{"formula": "amorphous In-Ga-Zn-O (In:Ga:Zn = 1:4:1)", "case": "Ga atom (neighbours O at 1.89, 1.91, 1.99 and 2.06 Å; H at 1.58 Å; nearest metal In at 2.99 Å; 1.58 Å from the defect) at an O vacancy holding one H (charge -1; as H on metal; the missing O was bonded to 2 Ga; nearest metals Ga at 1.9 Å, Ga at 2.3 Å, Zn at 2.6 Å, Ga at 2.9 Å and Zn at 3.0 Å)", "xc": "HSE06 ΔSCF on r2SCAN geometries", "remark": "not checked against measurements; a learned potential made the glass; metals trap two of the electrons, and in HSE06 such forms are almost never as stable as charge +1; without the cell's charged background, about 0.2 eV higher per unit of positive charge", "Ga 2p binding energy relative to the average for gallium in the defect-free film [eV]": -0.18}
{"formula": "AlN", "case": "Ga–S complex (Ga_Al–S_N), charge +1, atom: Ga with 3 N at 1.90 to 1.91 Å and 1 S at 2.23 Å, part of the defect", "xc": "PBEsol ΔSCF on r2SCAN geometries", "remark": "such values missed their lab check, which had only other elements", "ΔEB(Ga 2p) relative to Ga_Al (q = 0) [eV]": 0.74}
{"formula": "amorphous indium gallium oxide with an atomic In:Ga ratio of 1:5", "case": "Ga atom (with a share of the trapped electrons; neighbours O at 1.88, 1.96, 2.02 and 2.06 Å; nearest metal Ga at 2.63 Å; 1.71 Å from the defect) at an O vacancy (charge 0; the missing O was bonded to 3 Ga; nearest metals Ga at 1.5 Å, Ga at 1.7 Å, Ga at 1.9 Å, Ga at 3.6 Å and Ga at 3.6 Å)", "xc": "HSE06 ΔSCF on r2SCAN geometries", "remark": "not checked against measurements; a learned potential made the glass", "Ga 2p binding energy relative to the average for gallium in the defect-free film [eV]": -0.46}
{"formula": "β-Ga2O3", "case": "C–Li complex (C_O–Li_i), charge -1, on the O site with 4 Ga at 1.87 to 2.07 Å, atom: Ga with 5 O at 1.92 to 2.20 Å, 1 C at 1.97 Å and 1 Li at 2.25 Å, 2.0 Å from the defect", "xc": "PBEsol ΔSCF on r2SCAN geometries", "remark": "such values missed their lab check, which had only other elements", "Ga 2p core-level shift relative to the same site in the perfect crystal [eV]": -0.85, "Ga 2p core-level binding energy shift relative to the average over Ga sites in the perfect crystal [eV]": -0.92}
{"formula": "GaP", "case": "Ga-on-P antisite defect (Ga_P), charge -2, atom: Ga with 4 Ga at 2.33 Å, part of the defect", "xc": "r2SCAN ΔSCF", "remark": "such values missed their lab check, which had only other elements; one k-point can split like atoms by about 0.3 eV", "EB(Ga 2p) − EB(Ga 2p, perfect crystal) [eV]": -2.63, "initial-state Ga 2p binding-energy shift with respect to the pristine crystal [eV]": -2.17, "ΔEB(Ga 2p) due to final-state effects (vs. the pristine host) [eV]": -0.46}
{"formula": "bilayer of a-Al2O3 on top of a-InGaZnO4", "case": "Ga atom (bonded to 3 O at 1.80 to 1.94 Å and 1 N at 1.85 Å; bonded to the added N; 0.7 Å into the amorphous InGaZnO4 from the interface) at an O vacancy with 2 N in place of 2 O beside it (charge +2; 0.8 Å into the amorphous InGaZnO4 from the interface) in a stack", "xc": "PBEsol ΔSCF on HSE06 geometries", "remark": "atoms' shifts narrowly missed their lab check; one small model of the interface; includes a wider rearrangement of the stack", "Ga 2p core-level shift with respect to the mean binding energy in the interior of a-InGaZnO4 without the defect [eV]": 0.00, "initial-state contribution to the Ga 2p core-level shift relative to the mean line position inside defect-free amorphous InGaZnO4 [eV]": 0.09, "final-state contribution to the Ga 2p core-level shift relative to the mean line inside defect-free amorphous InGaZnO4 [eV]": -0.09}
{"formula": "GaAs", "case": "Os-for-Ga substitution (Os_Ga), charge +1, atom: Ga with 4 As at 2.44 to 2.50 Å, 4.0 Å from the defect", "xc": "PBEsol ΔSCF on r2SCAN geometries", "remark": "such values missed their lab check, which had only other elements; one k-point can split like atoms by about 0.3 eV", "EB(Ga 2p) − EB(Ga 2p, perfect crystal) [eV]": 0.12}
{"formula": "melt-quenched amorphous InGaZnO4 (quench rate 270 K/ps)", "case": "Ga atom (with a share of the trapped electrons; neighbours O at 1.85 and 1.87 Å; H at 1.68 Å; nearest metal In at 2.62 Å; 1.59 Å from the defect) at an O vacancy with one H 2.7 Å away (charge -1; as H on metal; the missing O was bonded to 1 In, 1 Ga and 1 Zn; the metals nearest to the vacant site are In at 1.3 Å, Ga at 1.6 Å, Zn at 2.7 Å, In at 3.1 Å and Ga at 3.4 Å)", "xc": "LAK ΔSCF on r2SCAN geometries", "remark": "not checked against measurements; a learned potential made the glass; metals trap two of the electrons, and in HSE06 such forms are almost never as stable as charge +1; without the cell's charged background, about 0.2 eV higher per unit of positive charge", "Ga 2p binding energy relative to the average for gallium in the defect-free film [eV]": -0.31}
{"formula": "amorphous In-Ga-Zn-O (In:Ga:Zn = 2:1:2)", "case": "metal with a share of the trapped electrons at interstitial H (charge -1; with two electrons trapped on metals)", "xc": "LAK ΔSCF on r2SCAN geometries", "remark": "not checked against measurements; a learned potential made the glass; without the cell's charged background, about 0.2 eV higher per unit of positive charge; some sites may ionize in a larger cell; most sites include a lasting rearrangement of the glass; most sites are probably less stable than at charge +1", "Ga 2p BE shift vs. the defect-free film's Ga mean (average of 4 Ga sites) [eV]": -0.40, "lowest shift in Ga 2p core-electron binding energy (ΔCEBE) among 4 gallium sites, measured from the gallium mean in the defect-free film [eV]": -0.80, "Ga 2p binding energy minus its mean over Ga atoms in the defect-free film, highest of 4 sites where the atom in question is Ga [eV]": -0.18}
{"formula": "Al2O3/Al0.25Ga0.75N(0001)", "case": "Ga atom (bonded to 1 O at 1.85 Å and 2 N at 1.89 Å; 2.3 Å from the defect's centre; 0.8 Å into the Al0.25Ga0.75N from the interface at the Ga face (0001) of Al0.25Ga0.75N) at an N vacancy with added F (charge +2; 1.4 Å into the Al0.25Ga0.75N from the interface at the Ga face (0001) of Al0.25Ga0.75N) in a stack", "xc": "PBEsol ΔSCF on HSE06 geometries", "remark": "atoms' shifts narrowly missed their lab check; one small model of the interface; the glass has partly ordered", "Ga 2p core-level shift relative to the mean binding energy inside defect-free Al0.25Ga0.75N [eV]": 2.01, "initial-state Ga 2p CLS vs. the mean line of the defect-free Al0.25Ga0.75N interior [eV]": 1.73, "total Ga 2p BE shift minus its initial-state part (ref. mean line inside defect-free Al0.25Ga0.75N) [eV]": 0.28}
{"formula": "Al2O3 film on the As-terminated In0.5Ga0.5As(001) substrate", "case": "Ga atom (bonded to 1 O at 1.82 Å and 3 As at 2.50 to 2.61 Å; bonded to the added O; 2.5 Å into the In0.5Ga0.5As from the interface) at an As dangling bond (backed by one As, one Ga and one In) with O in place of the As (charge -2; 1.6 Å into the In0.5Ga0.5As from the interface) in a stack", "xc": "PBEsol ΔSCF on HSE06 geometries", "remark": "atoms' shifts narrowly missed their lab check; one small model of the interface; the alloy is an ordered stand-in; includes a wider rearrangement of the stack", "Ga 2p core-level shift relative to the mean binding energy inside defect-free In0.5Ga0.5As [eV]": -0.68, "initial-state Ga 2p CLS vs. the mean line of the defect-free In0.5Ga0.5As interior [eV]": -0.99, "total Ga 2p BE shift minus its initial-state part (ref. mean line inside defect-free In0.5Ga0.5As) [eV]": 0.31}
{"formula": "HfZrO4", "sg": "Pc", "case": "Ga on Hf's site next to La on Zr's site, polar orthorhombic phase, Hf and Zr in alternate (001) planes, charge -2, atom: Ga with 6 O at 1.88 to 2.44 Å, part of the defect", "xc": "PBEsol ΔSCF on r2SCAN geometries", "remark": "such values missed their lab check, which had only other elements", "ΔEB(Ga 2p) relative to Ga_Hf (q = -1) [eV]": -0.18}
{"formula": "amorphous In-Ga-Zn-O (In:Ga:Zn = 4:1:1)", "case": "Ga atom (with a share of the trapped electrons; neighbours O at 1.86, 1.88 and 2.00 Å; nearest metal Zn at 2.44 Å; 4.07 Å from the defect) at interstitial H (charge -1; as a hydroxyl; nearest metals Zn at 2.4 Å, In at 2.7 Å, In at 3.1 Å, Ga at 3.1 Å and Ga at 3.2 Å)", "xc": "r2SCAN ΔSCF", "remark": "not checked against measurements; a learned potential made the glass; it may ionize in a larger cell; metals trap two of the electrons, and in HSE06 such forms are almost never as stable as charge +1; includes a lasting rearrangement of the glass; without the cell's charged background, about 0.2 eV higher per unit of positive charge", "Ga 2p binding energy relative to the average for gallium in the defect-free film [eV]": -0.85}
{"formula": "amorphous gallium zinc oxide with an atomic Ga:Zn ratio of 1:1", "case": "Ga atom (neighbours O at 1.82, 1.87 and 1.92 Å; H at 1.54 Å; nearest metal Zn at 2.96 Å; 1.54 Å from the defect) at an O vacancy holding one H (charge -1; as H on metal; the missing O was bonded to 2 Ga and 1 Zn; nearest metals Zn at 1.7 Å, Ga at 1.7 Å, Ga at 2.1 Å, Zn at 3.4 Å and Ga at 3.5 Å)", "xc": "r2SCAN ΔSCF", "remark": "not checked against measurements; a learned potential made the glass; metals trap two of the electrons; without the cell's charged background, about 0.2 eV higher per unit of positive charge", "Ga 2p binding energy relative to the average for gallium in the defect-free film [eV]": -0.39}
{"formula": "amorphous gallium zinc oxide with an atomic Ga:Zn ratio of 2:1", "case": "Ga atom (with a share of the trapped electrons; neighbours O at 1.91, 1.91, 2.04 and 2.28 Å; nearest metal Ga at 2.46 Å; 4.2 Å from the defect) at interstitial H (charge -1; as a hydroxyl; nearest metals Zn at 2.4 Å, Ga at 2.4 Å, Ga at 2.4 Å, Zn at 2.5 Å and Ga at 2.6 Å)", "xc": "r2SCAN ΔSCF", "remark": "not checked against measurements; a learned potential made the glass; metals trap two of the electrons; includes a lasting rearrangement of the glass; without the cell's charged background, about 0.2 eV higher per unit of positive charge", "Ga 2p binding energy relative to the average for gallium in the defect-free film [eV]": -0.55}
{"formula": "amorphous Al2O3 on amorphous In3GaZn2O8", "case": "Ga atom (bonded to 4 O at 1.91 to 2.08 Å and 1 N at 2.04 Å; bonded to the added N; 1.0 Å into the amorphous In3GaZn2O8 from the interface) at an O vacancy with added N (charge +1; 0.1 Å into the amorphous In3GaZn2O8 from the interface) in a stack", "xc": "r2SCAN ΔSCF on HSE06 geometries", "remark": "atoms' shifts narrowly missed their lab check; one small model of the interface", "Ga 2p core-level shift with respect to the mean binding energy in the interior of a-In3GaZn2O8 without the defect [eV]": 0.54}
{"formula": "amorphous Al2O3 on β-Ga2O3(-201)", "case": "Ga atom (bonded to 5 O at 1.90 to 2.08 Å; 2.1 Å from the defect's centre; 7.0 Å into the β-Ga2O3 from the other interface) at an O vacancy (charge 0; 6.0 Å into the β-Ga2O3 from the interface) in a stack", "xc": "r2SCAN ΔSCF on HSE06 geometries", "remark": "atoms' shifts narrowly missed their lab check; one small model of the interface; the glass has partly ordered", "Ga 2p binding-energy shift (ΔEB) with respect to the average line in the β-Ga2O3 without the defect [eV]": -0.03}
{"formula": "amorphous gallium zinc oxide with an atomic Ga:Zn ratio of 5:1", "case": "Ga atom (neighbours O at 1.92, 1.93, 2.01 and 2.09 Å; H at 1.55 Å; nearest metal Ga at 2.87 Å; 1.55 Å from the defect) at interstitial H (charge -1; as H on metal; nearest metals Ga at 1.6 Å, Ga at 2.3 Å, Ga at 2.6 Å, Ga at 3.0 Å and Ga at 3.2 Å)", "xc": "LAK ΔSCF on r2SCAN geometries", "remark": "not checked against measurements; a learned potential made the glass; usually not the lowest form at this charge; without the cell's charged background, about 0.2 eV higher per unit of positive charge", "Ga 2p binding energy relative to the average for gallium in the defect-free film [eV]": -0.45}
{"formula": "bilayer of a-HfO2 on top of a-InGaZnO4", "case": "Ga atom (bonded to 3 O at 1.85 to 1.92 Å and 1 In at 2.77 Å; 1.5 Å from the defect's centre; 6.8 Å into the amorphous InGaZnO4 from the interface) at an O vacancy (charge 0; 6.3 Å into the amorphous InGaZnO4 from the interface) in a stack", "xc": "PBEsol ΔSCF on HSE06 geometries", "remark": "atoms' shifts narrowly missed their lab check; one small model of the interface; includes a wider rearrangement of the stack", "Ga 2p core-level shift with respect to the mean binding energy in the interior of a-InGaZnO4 without the defect [eV]": -0.36, "initial-state contribution to the Ga 2p core-level shift relative to the mean line position inside defect-free amorphous InGaZnO4 [eV]": 0.23, "final-state contribution to the Ga 2p core-level shift relative to the mean line inside defect-free amorphous InGaZnO4 [eV]": -0.59}
{"formula": "Al2O3 film on the Ga-terminated GaAs(001) substrate", "case": "Ga atom (bonded to 1 O at 1.85 Å and 2 As at 2.35 to 2.40 Å; 0.0 Å from the defect's centre; 1.1 Å into the GaAs from the interface) at a Ga dangling bond (backed by two As and one O) (charge +1; 1.1 Å into the GaAs from the interface) in a stack", "xc": "PBEsol ΔSCF on HSE06 geometries", "remark": "atoms' shifts narrowly missed their lab check; one small model of the interface", "Ga 2p core-level shift (CLS) referenced to the same atom in the defect-free cell [eV]": 0.86, "initial-state Ga 2p binding energy shift relative to the same atom in the defect-free structure [eV]": 0.99, "final-state contribution to the Ga 2p core-level shift relative to the same atom without the defect [eV]": -0.13}
{"formula": "zinc blende SiGe", "case": "Ga–P complex (Ga_Si–P_Ge), an ordered alloy, charge 0, atom: Ga with 3 Ge at 2.42 to 2.43 Å and 1 P at 2.44 Å, part of the defect", "xc": "PBEsol ΔSCF on r2SCAN geometries", "remark": "such values missed their lab check, which had only other elements; one k-point can split like atoms by about 0.3 eV", "ΔEB(Ga 2p) relative to Ga_Si (q = -1) [eV]": 0.60}
{"formula": "amorphous In-Ga-Zn-O (In:Ga:Zn = 2:1:3)", "case": "Ga atom (with a share of the trapped electrons; neighbours O at 1.83, 1.94 and 1.98 Å; nearest metal In at 2.70 Å; 3.02 Å from the defect) at an O vacancy holding one H (charge -1; as H on metal; the missing O was bonded to 2 In, 1 Ga and 1 Zn; nearest metals In at 2.0 Å, In at 2.2 Å, Zn at 2.5 Å, Ga at 3.0 Å and Zn at 3.1 Å)", "xc": "LAK ΔSCF on r2SCAN geometries", "remark": "not checked against measurements; a learned potential made the glass; metals trap two of the electrons, and in HSE06 such forms are almost never as stable as charge +1; without the cell's charged background, about 0.2 eV higher per unit of positive charge", "Ga 2p binding energy relative to the average for gallium in the defect-free film [eV]": -0.43}
{"formula": "amorphous In-Ga-Zn-O (In:Ga:Zn = 3:1:1)", "case": "metal with a share of the trapped electrons at interstitial H (charge -1; with two electrons trapped on metals)", "xc": "r2SCAN ΔSCF", "remark": "not checked against measurements; a learned potential made the glass; without the cell's charged background, about 0.2 eV higher per unit of positive charge; most sites may ionize in a larger cell; most sites include a lasting rearrangement of the glass; most sites are probably less stable than at charge +1", "Ga 2p BE shift vs. the defect-free film's Ga mean (average of 9 Ga sites) [eV]": -0.62, "lowest shift in Ga 2p core-electron binding energy (ΔCEBE) among 9 gallium sites, measured from the gallium mean in the defect-free film [eV]": -0.87, "Ga 2p binding energy minus its mean over Ga atoms in the defect-free film, highest of 9 sites where the atom in question is Ga [eV]": -0.22}
{"formula": "amorphous In-Ga-Zn oxide (In:Ga:Zn = 1:3:6)", "case": "Ga atom (neighbours O at 1.86, 1.86, 1.87 and 1.90 Å; nearest metal Zn at 2.76 Å; 1.98 Å from the defect) at an O vacancy (charge +2; the missing O was bonded to 2 Ga and 1 Zn; nearest metals Ga at 2.0 Å, Zn at 2.5 Å, Zn at 3.1 Å, Ga at 3.2 Å and Zn at 3.4 Å)", "xc": "LAK ΔSCF on r2SCAN geometries", "remark": "not checked against measurements; a learned potential made the glass; includes a lasting rearrangement of the glass; without the cell's charged background, about 0.2 eV higher per unit of positive charge", "Ga 2p binding energy relative to the average for gallium in the defect-free film [eV]": 0.60}
{"formula": "amorphous In-Ga-Zn-O (In:Ga:Zn = 2:3:1)", "case": "Ga atom (neighbours O at 1.88, 1.91, 1.98 and 2.06 Å; H at 1.70 Å; nearest metal Ga at 3.25 Å; 1.7 Å from the defect) at interstitial H (charge -1; as H on metal; nearest metals Ga at 1.7 Å, In at 2.2 Å, Ga at 2.8 Å, Zn at 2.9 Å and In at 3.0 Å)", "xc": "HSE06 ΔSCF on r2SCAN geometries", "remark": "not checked against measurements; a learned potential made the glass; usually not the lowest form at this charge; includes a lasting rearrangement of the glass; without the cell's charged background, about 0.2 eV higher per unit of positive charge", "Ga 2p binding energy relative to the average for gallium in the defect-free film [eV]": -0.17}
{"formula": "Al2O3 on GaN(0001)", "case": "Ga atom (bonded to 4 N at 1.84 to 1.98 Å; 3.1 Å from the defect's centre; 4.2 Å into the GaN from the interface at the N face (000-1) of GaN) at a Ga vacancy (charge -3; 4.2 Å into the GaN from the interface at the N face (000-1) of GaN) in a stack", "xc": "PBEsol ΔSCF on HSE06 geometries", "remark": "atoms' shifts narrowly missed their lab check; one small model of the interface; the glass has partly ordered", "Ga 2p core-level shift relative to the mean binding energy inside defect-free GaN [eV]": -1.34, "initial-state Ga 2p CLS vs. the mean line of the defect-free GaN interior [eV]": -1.35, "total Ga 2p BE shift minus its initial-state part (ref. mean line inside defect-free GaN) [eV]": 0.01}
{"formula": "amorphous indium gallium oxide with an atomic In:Ga ratio of 1:2", "case": "Ga atom (with a share of the trapped electrons; neighbours O at 1.90, 1.91 and 1.92 Å; nearest metal In at 2.68 Å; 2.62 Å from the defect) at an O vacancy holding one H (charge -1; as H on metal; the missing O was bonded to 3 Ga; nearest metals Ga at 2.0 Å, Ga at 2.0 Å, Ga at 2.6 Å, In at 3.2 Å and Ga at 3.3 Å)", "xc": "HSE06 ΔSCF on r2SCAN geometries", "remark": "not checked against measurements; a learned potential made the glass; metals trap two of the electrons, and in HSE06 such forms are almost never as stable as charge +1; without the cell's charged background, about 0.2 eV higher per unit of positive charge", "Ga 2p binding energy relative to the average for gallium in the defect-free film [eV]": -0.82}
{"formula": "coherent epitaxial film of Al0.25Ga0.75N on the (0001) surface of GaN", "case": "Ga atom (bonded to 3 N at 1.88 Å and 1 H at 1.95 Å; bonded to the added H; 4.3 Å into the GaN from the interface at the Ga face (0001) of GaN) at interstitial H (charge +1; 2.4 Å into the GaN from the interface at the Ga face (0001) of GaN) in a stack", "xc": "PBEsol ΔSCF on HSE06 geometries", "remark": "atoms' shifts narrowly missed their lab check; one small model of the interface; the alloy is an ordered stand-in", "Ga 2p core-level shift relative to the mean binding energy inside defect-free GaN [eV]": 1.07, "initial-state Ga 2p CLS vs. the mean line of the defect-free GaN interior [eV]": 1.21, "total Ga 2p BE shift minus its initial-state part (ref. mean line inside defect-free GaN) [eV]": -0.14}
{"formula": "GaN", "case": "Sc–N complex (Sc_Ga–N_i), charge -1, atom: Ga with 5 N at 1.96 to 2.17 Å, 2.2 Å from the defect", "xc": "r2SCAN ΔSCF", "remark": "such values missed their lab check, which had only other elements", "EB(Ga 2p) − EB(Ga 2p, perfect crystal) [eV]": -0.72, "initial-state Ga 2p binding-energy shift with respect to the pristine crystal [eV]": -0.73, "ΔEB(Ga 2p) due to final-state effects (vs. the pristine host) [eV]": 0.01}
{"formula": "CuAu-type InGaAs2", "case": "Cd-for-Ga substitution (Cd_Ga), In and Ga in alternate (001) planes (the real alloy is mostly random), charge -1, atom: Ga with 4 As at 2.42 to 2.49 Å, 4.2 Å from the defect", "xc": "r2SCAN ΔSCF", "remark": "such values missed their lab check, which had only other elements; one k-point can split like atoms by about 0.3 eV", "EB(Ga 2p) − EB(Ga 2p, perfect crystal) [eV]": -0.27, "initial-state Ga 2p binding-energy shift with respect to the pristine crystal [eV]": -0.27, "ΔEB(Ga 2p) due to final-state effects (vs. the pristine host) [eV]": 0.00}
{"formula": "amorphous gallium zinc oxide with an atomic Ga:Zn ratio of 1:5", "case": "Ga atom (neighbours O at 1.82, 1.83, 1.87 and 1.89 Å; nearest metal Zn at 2.63 Å), pristine structure from quench run 5", "xc": "HSE06 ΔSCF on r2SCAN geometries", "remark": "not checked against measurements; a learned potential made the glass", "Ga 2p binding energy relative to the average for gallium in the defect-free film [eV]": 0.02}
{"formula": "amorphous gallium zinc oxide with an atomic Ga:Zn ratio of 1:2", "case": "Ga atom (with a share of the trapped electrons; neighbours O at 1.86, 1.93 and 2.00 Å; nearest metal Zn at 2.60 Å; 1.72 Å from the defect) at an O vacancy (charge 0; the missing O was bonded to 1 Ga and 3 Zn; nearest metals Zn at 1.5 Å, Ga at 1.7 Å, Zn at 2.2 Å, Zn at 2.2 Å and Zn at 3.3 Å)", "xc": "HSE06 ΔSCF on r2SCAN geometries", "remark": "not checked against measurements; a learned potential made the glass", "Ga 2p binding energy relative to the average for gallium in the defect-free film [eV]": -0.36}